Computed values

(001)-(2×1) surface of Si, clean away from the reaction site, reaction Ge2H5* → GeH2* + GeH3* (decomposition of an adsorbed fragment; the group's GeH3 moves to a surface Si atom that is bonded to its site, and its Ge atom bonds to a surface Si atom that is bonded to its site) at neighbouring atoms of two dimers in one row (Si-Ge2H5 and Si-H), 2.36 nm² cell by RPBE//r2SCAN+rVV10 (remark: not checked against measurements; a state with two lone dangling bonds may have a lower, spin-polarized form; other bonds change too; the reference surface relaxed to a lower form) -> reaction energy 0.25 eV
the reaction SiHF3* → SiHF2* + F* on Si/Ti-terminated Ti5Si3(0001) by r2SCAN+rVV10//rev-vdW-DF2 (remark: not checked against measurements; run without spin, with rev-vdW-DF2's change with spin added; the program warned about an electronic state) -> reaction energy (each species adsorbed separately) -1.11 eV
reaction Ni(tmeda)(C2H4)Cl* → Ni(tmeda)Cl* + C2H4* on Ni(111), tmeda: tetramethylethylenediamine by optB88-vdW//rev-vdW-DF2 (remark: this method puts whole depositions too far uphill) -> reaction energy (each species adsorbed separately) -0.71 eV
surface step Al(CH3)2* + Ti(CH3)Cl3* → Al(CH3)2Cl* + Ti(CH3)Cl2* on the aluminum-terminated (110) face of Al3Ti by rev-vdW-DF2 (remark: this method puts whole depositions too far uphill; an adsorbate has partly split) -> reaction energy (each species adsorbed separately) 0.45 eV
SiO2 (amorphous, densified), reaction Si-O + H2 → Si-H + H-O of one molecule with one Si-O bond, at one 1.61 Å bond picked as typical, with the attacked Si bonded to 4 O, and the leaving O to 2 Si at an angle of 142° to the bond by r2SCAN+rVV10 (remark: this method missed its lab check on reaction energies; the glass is a bond-switching model) -> reaction energy (from the free gas and the empty glass, negative if favourable) 1.74 eV
the reaction N2O* → NO* + N* on Ru(0001) precovered with 4.9 C2H5 per nm², 1.02 nm² cell by rev-vdW-DF2 (remark: not checked against measurements; the layer has a lower arrangement that the search missed; the search may have missed a lower arrangement of the layer) -> reaction energy (each species adsorbed separately) -2.18 eV
(0001)-oriented beta-Si3N4 with surface concentrations of 6.0 NH2/nm2 and 6.0 NH/nm2, reaction N-H* + N-Al(NH2)2* → (N)2Al(NH2)* + NH3 (condensation; following N-H* + AlMe3 → N-AlMe2* + CH4 and then N-AlMe2* + NH3 → N-AlMe(NH2)* + CH4 and then N-AlMe(NH2)* + NH3 → N-Al(NH2)2* + CH4; the grafted Al is bonded to one N and two NH2 of the surface), 1.50 nm² cell by r2SCAN+rVV10 (remark: not checked against measurements) -> reaction energy (to the separated products) 1.32 eV, reaction energy (to the separated products, at the best site found) 0.38 eV, reaction energy (to the adsorbed products, before desorption) 0.52 eV, desorption energy of the gaseous product 0.80 eV
reaction AlH(CH3)2Cl* + RuCl3* → Ru(CH3)Cl3* + AlH(CH3)Cl* on the Al/Ru-terminated RuAl(110) surface by r2SCAN+rVV10//rev-vdW-DF2 (remark: this method puts whole depositions too far uphill; the slab's lower magnetic state isn't used) -> reaction energy (each species adsorbed separately) -1.19 eV
the reaction SiClCH3* → CH3* + SiCl* on Ni/Si-terminated NiSi(010) (axes b < a < c) by RPBE//rev-vdW-DF2 (remark: not checked against measurements) -> reaction energy (each species adsorbed separately) -0.30 eV
splitting of surface-bound CH3CH2OH into surface-bound CH2CH2OH and H on the rhodium (111) surface already carrying 1.9 ethylcyclopentadienyl ligands per square nanometer, 1.57 nm² cell by r2SCAN+rVV10//rev-vdW-DF2 (remark: not checked against measurements; the slab's lower magnetic state isn't used) -> reaction energy (each species adsorbed separately) -0.16 eV
BF* → B* + F* on Pt(111) by r2SCAN+rVV10//rev-vdW-DF2 (remark: not checked against measurements) -> reaction energy (each species adsorbed separately) 2.63 eV
the reaction cyclo[CH(SiCl3)CHCHCHCH]* → cyclo[CH(SiCl2)CHCHCHCH]* + Cl* on Si-terminated HfSi(210) (axes b < c < a) by r2SCAN+rVV10//rev-vdW-DF2 (remark: not checked against measurements) -> reaction energy (each species adsorbed separately) -1.99 eV
reaction Al(C2H5)(Cp)* → Al(C2H5)* + (Cp)* on Al/Cu-terminated η2-CuAl(001) (axes b < c < a) by rev-vdW-DF2 (remark: this method puts whole depositions too far uphill) -> reaction energy (each species adsorbed separately) -0.38 eV
non-crystalline Na2Si2O5, reaction Na-O + NH3 → Na-NH2 + H-O of one molecule with one Na-O bond, mean over 3 typical bonds by r2SCAN on r2SCAN+rVV10 geometries (remark: the same calculation in r2SCAN+rVV10 missed its lab check on reaction energies; a learned potential made the glass; the search is unsure in glasses with a metal; many such bonds gave no path; at some sites the attacked bond doesn't fully break; at some sites it includes a lasting rearrangement of the glass) -> reaction energy (from the free gas and the empty glass, negative if favourable) 1.71 eV
reaction Ni(tmeda)(CH3)Cl* → Ni(tmeda)Cl* + CH3* on Al-terminated NiAl(100), tmeda: tetramethylethylenediamine by r2SCAN+rVV10//rev-vdW-DF2 (remark: this method puts whole depositions too far uphill; a bond is so stretched that an adsorbate may be little more than its pieces) -> reaction energy (each species adsorbed separately) -1.38 eV
MoO2Br2(ads) → MoO2Br(ads) + Br(ads) on tetragonal MoSi2(110) (Mo/Si termination) by optB88-vdW//rev-vdW-DF2 (remark: this method puts whole depositions too far uphill) -> reaction energy (each species adsorbed separately) 0.06 eV
the reaction SiH2Cl2* → SiHCl2* + H* on Si-terminated C54-TiSi2(111) precovered with 5.9 I per nm², 1.36 nm² cell by rev-vdW-DF2 (remark: not checked against measurements; the surface itself rearranges; the layer rearranges into a lower form than its reference; an adsorbed state may be short-lived; the layer has a lower arrangement that the search missed) -> reaction energy (each species adsorbed separately) 0.15 eV
reaction ZrCpCl* → ZrCl* + (Cp)* on Al-terminated D023-ZrAl3(110) by RPBE//rev-vdW-DF2 (remark: this method puts whole depositions too far uphill) -> reaction energy (each species adsorbed separately) 0.94 eV
the reaction Al(C2H5)3I* + Cu* → Al(C2H5)2I* + Cu(C2H5)* on Al/Cu-terminated θ-CuAl2(101) by RPBE//rev-vdW-DF2 (remark: this method puts whole depositions too far uphill; a bond is so stretched that an adsorbate may be little more than its pieces) -> reaction energy (each species adsorbed separately) -0.34 eV
Si0.5Ge0.5(100)(2×1) with one F per dimer atom, etch step (*Ge)GeF3 + H(g) → *Ge• + GeHF3(g) (H• breaking the last Ge-Ge back bond; once the site has reacted with 2 F2), 1.22 nm² cell by r2SCAN+rVV10 (remark: not checked against measurements; its electronic state is in doubt; one random arrangement of the alloy) -> reaction energy (from the separated reactants to the adsorbed products, before desorption) -1.77 eV, desorption energy of the gaseous product 0.70 eV
(110) surface of MgF2, ligand transfer F* + TiCl4 → Cl* + TiFCl3, which hands Cl to a top Mg atom (originally bonded to 5 F), 1.58 nm² cell by r2SCAN+rVV10 (remark: not checked against measurements; the ligand ends on another atom) -> reaction energy (from the separated reactants to the separated products) 0.14 eV
non-crystalline Nb2O5, reaction Nb-O + HBr → Nb-Br + H-O of one molecule with one Nb-O bond, at one 3.39 Å bond picked for a low transition state, with the attacked Nb bonded to 5 O, and the leaving O to 2 Nb at angles of 113° and 134° to the bond by r2SCAN+rVV10 (remark: this method missed its lab check on reaction energies; a learned potential made the glass; other bonds change too; the search is unsure in glasses with a metal; the molecule falls apart with no barrier; the attacked bond doesn't fully break; counted from a lower form of the glass) -> reaction energy (from the free gas and the empty glass, negative if favourable) -1.00 eV
CO(ads) → C(ads) + O(ads) over Al-terminated Ni2Al3 (10-11) by optB88-vdW//rev-vdW-DF2 (remark: not checked against measurements) -> reaction energy (each species adsorbed separately) -2.54 eV
unmodified (001) face of monoclinic-phase WO3, etch step *OH + *OH → *O + H2O(g) (H2O forming from OH and a neighbouring OH; once the site has reacted with 2 HBr), 1.08 nm² cell by HSE06-D3(BJ)//r2SCAN+rVV10 (remark: not checked against measurements; the initial surface may have a lower form) -> reaction energy (to the separated products) 0.23 eV, reaction energy (to the adsorbed products, before desorption) -0.39 eV